## beryllium in P63/mmc, (10-10) biaxial strain, ε = +1.5%
PBEsol results
λe-ph: 0.173
electronic MFP λe (T = 300 K): 56.82 nm
measured: unstrained Be (P63/mmc): electron–phonon coupling constant = 0.23 (by McMillan's formula, from Tc and Debye temperature, mu* = 0.1)